Calculated properties

At the GGA-PBEsol level, C diffusion along the Σ3(111)[1-10] symmetric tilt GB in bcc Nb (remark: the same calculation in r2SCAN missed its lab check; a lower structure of the clean boundary exists) shows an energy of the segregated solute minus that at its most stable site in bulk Nb of -0.56 eV.